Si(100)-(2×1):H, one H per surface dimer atom, reaction Si-H* + MoOCl4 → Si-MoOCl3* + HCl (ligand exchange on a hydrogen-ended surface), slab model with a 1.18 nm² lateral cell by transition-state theory on HSE06-D3(BJ)//r²SCAN+rVV10 (remark: not checked against measurements; a higher saddle may lie on the way; its electronic state is in doubt; the path was followed in a higher electronic state) => log10(rate/s⁻¹) per free site from the gas at 1 Torr, 100 °C 0.6, log10(rate/s⁻¹) per free site from the gas at 1 Torr, 200 °C 0.6, log10(rate/s⁻¹) per free site from the gas at 1 Torr, 300 °C 0.7, log10(rate/s⁻¹) per free site from the gas at 1 Torr, 400 °C 0.8